Simulation summary

formula  symmetry  case  method  WF [eV]
C15 TaCo2  Fd-3m  (110) surface, ending in Co over TaCo  DFT-r2SCAN  4.58
LaAg3Al2  P6/mmm  (11-21) surface, ending in half a plane of Ag over LaAg2Al2  DFT-r2SCAN  3.61
Ca1 N1 Ni1 Si1  P4/nmm  (101) slab, Ca termination above Ni  DFT-r2SCAN  2.69
A15 Nb3Ga  -  (110) slab, Ga termination above Nb  DFT-r2SCAN  4.87
Sc5 Te2  Cmcm  (110) slab, Sc termination above Sc and Te  DFT-r2SCAN  3.16
Al1 Ge6 Pr2  C2/m  (11-1) slab, half a layer of Ge termination above Al  DFT-r2SCAN  4.12
NiPdTe  Pnma  (100) surface, ending in Te over Ni  DFT-r2SCAN  4.63
Ge1 Sc4 Se3  I4/mmm  (100) slab, Ge1 Sc4 Se3 termination above Ge1 Sc4 Se3  DFT-r2SCAN  3.23
simple cubic barium bismuthate  -  (100) slab, BaO termination above BiO2  DFT-r2SCAN  2.41
Al8 Cr5  R3m  (10-11) slab, 2 Al termination above 2 Al and Al  DFT-r2SCAN  4.43
rock-salt tin monophosphide  Fm-3m  (110) slab, SnP termination above SnP  DFT-r2SCAN  4.67
CeMgPt  P-62m  (10-11) surface, ending in Ce over Mg  DFT-r2SCAN  2.72